crystal & symmetry & theory & remark & result \\
\hline
YFe11Ge & #129 & r2SCAN & - & theoretical band gap 0.00 eV \\
Ca2TiO4 & #227 & HSE06 & - & theoretical least direct gap 5.85 eV \\
Cd2BeTe3 & #36 & a search for surface states (r²SCAN+rVV10) & may differ on a face or cut of like energy & theoretical part of the gap that surface states fill 0.00 eV; theoretical reach of filled surface states into the gap 0.00 eV; theoretical reach of empty surface states into the gap 0.00 eV \\
V2WO8 & #164 & r²SCAN+D4 & - & magnetic moment 0.00 μB per atom \\